Crystal & Space group & Case & Method & Remark & DOS within ~0.2 eV of EF [states/eV per atom] \\
\hline
TiNb4C4 & I4/m & (001) face, slab thickness = 6.7 Å & vdW-DF3-opt1 & doubtful & 0.402 \\
La2NiGaSi2 & Imm2 & - & HSE06 & - & 0.371 \\